DFT results

With BEEF-vdW, we obtain for tetragonal Rh-Cu compound Rh₈Cu (110) in I4/mmm (11.3 Å film) (remark: doubtful: it includes the strain energy of another functional's geometry) a surface energy of 2.23 J/m².
Calculations on the (100) surface of CePtSi in I41md (10.2 Å film) with PBEsol yield a surface energy of 1.61 J/m².
With HISS+SOC, we obtain for orthorhombic barium magnesium oxide BaMgO₂ (001) in Pnma (18.0 Å film) (remark: doubtful: it includes the strain energy of another functional's geometry) a surface energy of 0.92 J/m².
Calculations on the (010) surface of CsBeBr3 in Cmc21 (7.1 Å film) with PBEsol yield a surface energy of 0.08 J/m².
Calculations on tetragonal iridium rhodium germanide IrRhGe₄ (110) in I4₁/amd (8.3 Å film) with PET-OMAD-S (machine-learned potential) yield a surface energy of 1.08 J/m².
Calculations on monoclinic manganese aluminum boride MnAlB (010) in C2/m (4.4 Å film) with r2SCAN yield a surface energy of 2.07 J/m².
With PET-MAD-S 1.6 (machine-learned potential), we obtain for orthorhombic Ca-Ir-In compound CaIrIn₄ (001) in Pmma (22.3 Å film) a surface energy of 0.90 J/m².
With HSE06, we obtain for the (10-10) surface of In2AlAs3 in P63mc (10.9 Å film) a surface energy of 0.50 J/m².
With BEEF-vdW, we obtain for trigonal Ba-Sr-Ca compound Ba₇Sr₄Ca (10-10) in P-3m1 (5.8 Å film) (remark: doubtful: it includes the strain energy of another functional's geometry) a surface energy of 0.41 J/m².
Calculations on the (110) surface of Pt2Pd2Sn in C2/m (10.2 Å film) with LDA (remark: doubtful: it includes the strain energy of another functional's geometry) yield a surface energy of 2.06 J/m².
Calculations on orthorhombic Ag-Cu-In compound Ag₃CuIn (100) in Pnma (3.5 Å film) with r²SCAN+D3(BJ)-ATM (remark: doubtful: it includes the strain energy of another functional's geometry) yield a surface energy of 1.21 J/m².
Calculations on tetragonal ordered InAs₀.₅Sb₀.₅ (110) in I-42d (13.4 Å film) with HSE06 (remark: doubtful: it includes the strain energy of another functional's geometry) yield a surface energy of 0.46 J/m².
Calculations on rhombohedral Ba-Mg-Au compound Ba₂MgAu (11-20) in R3m (4.7 Å film) with vdW-DF-C09 (remark: doubtful: it includes the strain energy of another functional's geometry) yield a surface energy of 0.67 J/m².
With HSE06, we obtain for trigonal Ni-Ag-Cu compound NiAgCu₄ (10-10) in P-3m1 (6.7 Å film) (remark: doubtful: it includes the strain energy of another functional's geometry) a surface energy of 1.17 J/m².
Calculations on the (100) surface of Ti3Ag in P4/nmm (5.7 Å film) with EAM (force field) (remark: doubtful: the cells may differ in a second way, such as a distortion that only some of them made, so their differences needn't come from the stated change) yield a surface energy of 1.34 J/m².
Calculations on the (100) surface of LuAgTe2 in P-421m (3.4 Å film) with r2SCAN yield a surface energy of 0.58 J/m².